Simulation summary

Formula  Symmetry  Method  Result
GaSbSn₂  I-42d  r²SCAN+rVV10  zz component of the Sb electric-field-gradient tensor in its principal axis system -0.09 ×10²¹ V/m²; (V_xx − V_yy)/V_zz at the Sb site 0.00; magnitude of the Sb quadrupole coupling constant 1.23 MHz; Sb NQR frequency ν_NQR (highest line) 0.370 MHz
AgCsK₄P₂  P6₃/mmc  r²SCAN+rVV10  zz component of the P electric-field-gradient tensor in its principal axis system 2.10 ×10²¹ V/m²; (V_xx − V_yy)/V_zz at the P site 0.00
Ti4Co3Rh  R-3m  DFT-r2SCAN  zz component of the Rh electric-field-gradient tensor in its principal axis system -1.64 ×10²¹ V/m²; (V_xx − V_yy)/V_zz at the Rh site 0.00
CuF₆FrIn  Imma  DFT-r2SCAN  zz component of the Fr electric-field-gradient tensor in its principal axis system 5.65 ×10²¹ V/m²; (V_xx − V_yy)/V_zz at the Fr site 0.75; zz component of the Cu electric-field-gradient tensor in its principal axis system 27.7 ×10²¹ V/m²; (V_xx − V_yy)/V_zz at the Cu site 0.00; magnitude of the Cu quadrupole coupling constant 147 MHz; Cu NQR frequency ν_NQR (highest line) 73.6 MHz
AlLaMoO₆  P312  DFT-r2SCAN  zz component of the O electric-field-gradient tensor in its principal axis system 2.24 ×10²¹ V/m²; (V_xx − V_yy)/V_zz at the O site 0.33; magnitude of the O quadrupole coupling constant 1.39 MHz; O NQR frequency ν_NQR (highest line) 0.408 MHz
AlCs₂KSb₂  Ibam  r²SCAN+rVV10  zz component of the Sb electric-field-gradient tensor in its principal axis system -18.2 ×10²¹ V/m²; (V_xx − V_yy)/V_zz at the Sb site 0.26; magnitude of the Sb quadrupole coupling constant 239 MHz; Sb NQR frequency ν_NQR (highest line) 70.7 MHz
CsGaBP2O8(OH)  P21/c  DFT-r2SCAN  zz component of the B electric-field-gradient tensor in its principal axis system -0.24 ×10²¹ V/m²; (V_xx − V_yy)/V_zz at the B site 0.22; magnitude of the B quadrupole coupling constant 0.231 MHz; B NQR frequency ν_NQR (highest line) 0.116 MHz
AuLa₂Rh₃  R-3m  DFT-r2SCAN  zz component of the La electric-field-gradient tensor in its principal axis system 1.92 ×10²¹ V/m²; (V_xx − V_yy)/V_zz at the La site 0.00; magnitude of the La quadrupole coupling constant 9.55 MHz; La NQR frequency ν_NQR (highest line) 2.05 MHz; zz component of the Rh electric-field-gradient tensor in its principal axis system -9.15 ×10²¹ V/m²; (V_xx − V_yy)/V_zz at the Rh site 0.09
AsCu₅  Cmme  DFT-r2SCAN  zz component of the As electric-field-gradient tensor in its principal axis system 2.67 ×10²¹ V/m²; (V_xx − V_yy)/V_zz at the As site 0.24; magnitude of the As quadrupole coupling constant 20.0 MHz; As NQR frequency ν_NQR (highest line) 10.1 MHz
As₂Be₂Ca  P-3m1  DFT-r2SCAN  zz component of the Ca electric-field-gradient tensor in its principal axis system -0.71 ×10²¹ V/m²; (V_xx − V_yy)/V_zz at the Ca site 0.00; magnitude of the Ca quadrupole coupling constant 0.701 MHz; Ca NQR frequency ν_NQR (highest line) 0.150 MHz; zz component of the Be electric-field-gradient tensor in its principal axis system 0.047 ×10²¹ V/m²; (V_xx − V_yy)/V_zz at the Be site 0.00
CdCl₆Cs₃K  R-3c  r²SCAN+rVV10  zz component of the Cs electric-field-gradient tensor in its principal axis system -4.80 ×10²¹ V/m²; (V_xx − V_yy)/V_zz at the Cs site 0.70; magnitude of the Cs quadrupole coupling constant 0.398 MHz; Cs NQR frequency ν_NQR (highest line) 0.081 MHz; zz component of the K electric-field-gradient tensor in its principal axis system -2.15 ×10²¹ V/m²; (V_xx − V_yy)/V_zz at the K site 0.00
Cl₈H₂IrK  P-1  r²SCAN+rVV10  zz component of the K electric-field-gradient tensor in its principal axis system -0.66 ×10²¹ V/m²; (V_xx − V_yy)/V_zz at the K site 0.42; magnitude of the K quadrupole coupling constant 0.960 MHz; K NQR frequency ν_NQR (highest line) 0.494 MHz; zz component of the H electric-field-gradient tensor in its principal axis system 2.05 ×10²¹ V/m²; (V_xx − V_yy)/V_zz at the H site 0.01
F₆MgSe  P2₁/c  DFT-r2SCAN  zz component of the Mg electric-field-gradient tensor in its principal axis system -0.097 ×10²¹ V/m²; (V_xx − V_yy)/V_zz at the Mg site 0.59; magnitude of the Mg quadrupole coupling constant 0.468 MHz; Mg NQR frequency ν_NQR (highest line) 0.132 MHz; zz component of the Se electric-field-gradient tensor in its principal axis system -0.45 ×10²¹ V/m²; (V_xx − V_yy)/V_zz at the Se site 0.54
B₆C₃Th₂Zr  P6/mmm  DFT-r2SCAN  zz component of the Th electric-field-gradient tensor in its principal axis system -11.3 ×10²¹ V/m²; (V_xx − V_yy)/V_zz at the Th site 0.00; magnitude of the Th quadrupole coupling constant 852 MHz; Th NQR frequency ν_NQR (highest line) 255 MHz; zz component of the Zr electric-field-gradient tensor in its principal axis system 0.65 ×10²¹ V/m²; (V_xx − V_yy)/V_zz at the Zr site 0.00
Al₂CaLaSi₂  P-3m1  DFT-r2SCAN  zz component of the Si electric-field-gradient tensor in its principal axis system 0.21 ×10²¹ V/m²; (V_xx − V_yy)/V_zz at the Si site 0.00
Ca5Zn2Ga  I4/mcm  DFT-r2SCAN  zz component of the Ga electric-field-gradient tensor in its principal axis system 3.24 ×10²¹ V/m²; (V_xx − V_yy)/V_zz at the Ga site 0.00; magnitude of the Ga quadrupole coupling constant 13.4 MHz; Ga NQR frequency ν_NQR (highest line) 6.71 MHz
LiMnO₈Pu₂  Cmmm  r²SCAN+U  zz component of the Li electric-field-gradient tensor in its principal axis system -0.23 ×10²¹ V/m²; (V_xx − V_yy)/V_zz at the Li site 0.27; magnitude of the Li quadrupole coupling constant 0.219 MHz; Li NQR frequency ν_NQR (highest line) 0.111 MHz; zz component of the Mn electric-field-gradient tensor in its principal axis system -1.44 ×10²¹ V/m²; (V_xx − V_yy)/V_zz at the Mn site 0.22
In₂Ni₉Sc  R-3m  DFT-r2SCAN  zz component of the Sc electric-field-gradient tensor in its principal axis system 3.51 ×10²¹ V/m²; (V_xx − V_yy)/V_zz at the Sc site 0.00; magnitude of the Sc quadrupole coupling constant 18.7 MHz; Sc NQR frequency ν_NQR (highest line) 4.00 MHz; zz component of the In electric-field-gradient tensor in its principal axis system 2.52 ×10²¹ V/m²; (V_xx − V_yy)/V_zz at the In site 0.00
Hg₄MnTe₅  I-4  r²SCAN+rVV10  zz component of the Mn electric-field-gradient tensor in its principal axis system 0.154 ×10²¹ V/m²; (V_xx − V_yy)/V_zz at the Mn site 0.00; magnitude of the Mn quadrupole coupling constant 1.23 MHz; Mn NQR frequency ν_NQR (highest line) 0.368 MHz
Rb4Bi3SbSe8  R-3m  r²SCAN+rVV10  zz component of the Bi electric-field-gradient tensor in its principal axis system 1.50 ×10²¹ V/m²; (V_xx − V_yy)/V_zz at the Bi site 0.32; magnitude of the Bi quadrupole coupling constant 15.3 MHz; Bi NQR frequency ν_NQR (highest line) 2.53 MHz; zz component of the Sb electric-field-gradient tensor in its principal axis system 0.60 ×10²¹ V/m²; (V_xx − V_yy)/V_zz at the Sb site 0.00
Al₁₂V  Im-3  DFT-r2SCAN  zz component of the V electric-field-gradient tensor in its principal axis system 0.00 ×10²¹ V/m²; zz component of the Al electric-field-gradient tensor in its principal axis system -1.60 ×10²¹ V/m²; (V_xx − V_yy)/V_zz at the Al site 0.56; magnitude of the Al quadrupole coupling constant 5.66 MHz; Al NQR frequency ν_NQR (highest line) 1.61 MHz
RhSb₃Zr₅  P6₃/mcm  DFT-r2SCAN  zz component of the Rh electric-field-gradient tensor in its principal axis system -7.96 ×10²¹ V/m²; (V_xx − V_yy)/V_zz at the Rh site 0.00; zz component of the Sb electric-field-gradient tensor in its principal axis system 5.47 ×10²¹ V/m²; (V_xx − V_yy)/V_zz at the Sb site 0.13; magnitude of the Sb quadrupole coupling constant 71.8 MHz; Sb NQR frequency ν_NQR (highest line) 21.5 MHz
AsSeI  P21/c  r²SCAN+rVV10  zz component of the As electric-field-gradient tensor in its principal axis system -13.1 ×10²¹ V/m²; (V_xx − V_yy)/V_zz at the As site 0.54; magnitude of the As quadrupole coupling constant 98.3 MHz; As NQR frequency ν_NQR (highest line) 51.5 MHz; zz component of the Se electric-field-gradient tensor in its principal axis system -32.1 ×10²¹ V/m²; (V_xx − V_yy)/V_zz at the Se site 0.56
Al₆Ga₂Mg  C2/m  DFT-r2SCAN  zz component of the Mg electric-field-gradient tensor in its principal axis system -0.49 ×10²¹ V/m²; (V_xx − V_yy)/V_zz at the Mg site 0.06; magnitude of the Mg quadrupole coupling constant 2.35 MHz; Mg NQR frequency ν_NQR (highest line) 0.706 MHz; zz component of the Ga electric-field-gradient tensor in its principal axis system 2.24 ×10²¹ V/m²; (V_xx − V_yy)/V_zz at the Ga site 0.04
Co₃Mn₂Nb  Cmmm  DFT-r2SCAN  zz component of the Nb electric-field-gradient tensor in its principal axis system -1.06 ×10²¹ V/m²; (V_xx − V_yy)/V_zz at the Nb site 0.37; magnitude of the Nb quadrupole coupling constant 8.24 MHz; Nb NQR frequency ν_NQR (highest line) 1.36 MHz
C₁₅H₁₇BrO₃S  P-1  r²SCAN+rVV10  zz component of the S electric-field-gradient tensor in its principal axis system -2.75 ×10²¹ V/m²; (V_xx − V_yy)/V_zz at the S site 0.50; magnitude of the S quadrupole coupling constant 4.62 MHz; S NQR frequency ν_NQR (highest line) 2.40 MHz; zz component of the Br electric-field-gradient tensor in its principal axis system 73.4 ×10²¹ V/m²; (V_xx − V_yy)/V_zz at the Br site 0.06
Al₂ErNi  Cmcm  DFT-r2SCAN  zz component of the Ni electric-field-gradient tensor in its principal axis system 2.90 ×10²¹ V/m²; (V_xx − V_yy)/V_zz at the Ni site 0.17; magnitude of the Ni quadrupole coupling constant 11.4 MHz; Ni NQR frequency ν_NQR (highest line) 5.72 MHz; zz component of the Al electric-field-gradient tensor in its principal axis system 2.13 ×10²¹ V/m²; (V_xx − V_yy)/V_zz at the Al site 0.16
Rb2WBr2F4  I4/mmm  r²SCAN+U+rVV10  zz component of the Br electric-field-gradient tensor in its principal axis system 24.6 ×10²¹ V/m²; (V_xx − V_yy)/V_zz at the Br site 0.00; magnitude of the Br quadrupole coupling constant 184 MHz; Br NQR frequency ν_NQR (highest line) 91.9 MHz; zz component of the F electric-field-gradient tensor in its principal axis system -6.56 ×10²¹ V/m²; (V_xx − V_yy)/V_zz at the F site 0.96
IO₉PrV₂  Pbcm  DFT-r2SCAN  zz component of the I electric-field-gradient tensor in its principal axis system -53.2 ×10²¹ V/m²; (V_xx − V_yy)/V_zz at the I site 0.09; magnitude of the I quadrupole coupling constant 885 MHz; I NQR frequency ν_NQR (highest line) 265 MHz
Ag₂Hg₂S₆U  C2/m  r²SCAN+rVV10  zz component of the Ag electric-field-gradient tensor in its principal axis system 10.8 ×10²¹ V/m²; (V_xx − V_yy)/V_zz at the Ag site 0.00
B₂Rh₂Sr  I4/mmm  DFT-r2SCAN  zz component of the B electric-field-gradient tensor in its principal axis system 1.07 ×10²¹ V/m²; (V_xx − V_yy)/V_zz at the B site 0.00; magnitude of the B quadrupole coupling constant 1.05 MHz; B NQR frequency ν_NQR (highest line) 0.527 MHz
Br₆CeTe₄  C2/m  r²SCAN+rVV10  zz component of the Ce electric-field-gradient tensor in its principal axis system -3.80 ×10²¹ V/m²; (V_xx − V_yy)/V_zz at the Ce site 0.58